Calculated properties

Q: What does PET-OMAD-S (machine-learned potential) give for Si substituting for As (next to 1 Al and 3 Ga) in Ga5Al3As8 (space group P-4m2) (1 in 32)?
A: The substitution energy E_sub is 1.22 eV.

Task: estimate the HSE06 result for a neutral nitrogen monovacancy (site 4 of 6) in monoclinic Ga4N3As (space group Pm, no. 6) (supercell of 32 atoms).
Answer: DOS within ~0.4 eV of E_F 0.092 states/eV per atom